{"formula": "potassium nickel oxide (K3NiO2)", "sg": "P42/mnm", "case": "(100) slab, 6.0 Å thick layer", "xc": "DFT-HSE06", "largest spin moment on one atom [μB]": 0.928}